Computed values

crystal  case  theory  remark  reactive adsorption energy from the gas (negative if exothermic) [eV]
B2H6 adsorbed on hydroxylated hexagonal La2O3(0001), with 10.0 OH per nm²  coverage 0.83 per nm², reacted: 1 of its B on 1 O, 1 of its H on 1 La, rearranged, and in the adsorbate 1 B-H bond opened, and in the surface 1 O-H bond opened and 1 O-H bond formed  RPBE-D3//r2SCAN+rVV10  not checked against measurements; one of several forms of this termination; the surface is metastable, as it has a lower form; other products may be lower  -1.58
adsorbed SiH2Cl2 on clean GaAs(110)  coverage 0.74 per nm², reacted: split into SiH2Cl (on As) and Cl (on Ga), 1 Si-Cl bond opened  RPBE-D3//r2SCAN+rVV10  the same calculation in r2SCAN+rVV10 missed its lab check; other products may be lower  -1.00
NbCl5 adsorbed at the bare (0001) face of α-Al2O3  coverage 0.73 per nm², reacted: split into NbCl4 (on Al and O) and Cl (on Al), 1 Nb-Cl bond opened  RPBE-D3//r2SCAN+rVV10  not checked against measurements; other products may be lower  -3.32
AlMeCl2 adsorbed on bare CoSi2(111), ending in a Si-Co-Si trilayer  coverage 0.91 per nm², reacted: split into AlCl2 (on Co) and CH3 (on Si), 1 Al-C bond opened  r2SCAN+rVV10  not checked against measurements; counts from the monomer, though the vapour can be largely dimers; other products may be lower  -2.15
HCl adsorbed on Si(100)-(2×1), with one NH2 and one H on each dimer, and every NH2 on the same side of the row  coverage 0.85 per nm², reacted: split into Cl (unbound) and H (on N), 1 Cl-H bond opened  r2SCAN+rVV10  not checked against measurements; other products may be lower  -0.91
Hf(MeCp)2Me(OMe) adsorbed on bare α-MoO3(010)  coverage 0.77 per nm², reacted: split into HfC13H17O (on O) and CH3 (on O), 1 Hf-C bond opened  r2SCAN+rVV10  not checked against measurements; electrons probably enter the slab's conduction band, so it's sensitive to the cell and method; other products may be lower  -1.83
acetylacetone (enol) adsorbed on Mo(110), with half a layer of O in threefold hollows (2×1)  coverage 0.89 per nm², reacted: split into C5H7O2 (on Mo) and H (on Mo), 1 O-H bond opened  rev-vdW-DF2  not checked against measurements; other products may be lower  -2.40
CF adsorbed on α-quartz SiO2(0001) with 9.7 geminal silanols per nm²  coverage 0.70 per nm², reacted: CHOF (with OH from the surface, on Si)  ωB97M-V//r2SCAN+rVV10  the same calculation in r2SCAN+rVV10 missed its lab check; other products may be lower  -1.49